Al2Lu (No. 227), random vacancies on the Lu sublattice, Lu-site fraction 18%, overall site fraction 5.9/100 by PBEsol => smallest nearest-neighbour separation between lutetium atoms 3.30 Å, minimum interatomic distance r_min for Lu-Al pairs 3.08 Å, smallest nearest-neighbour separation between aluminum atoms 2.65 Å